Q: What does r²SCAN give for S segregated at the Σ5 (310)[001] symmetric tilt grain boundary in fcc Cu (Cu substitutional site, 1.6 Å off the boundary plane, 1 solute/0.81 nm²) (remark: this method missed its lab check)?
A: The segregation energy from a substitutional site in bulk Cu (negative if bound) is -0.43 eV.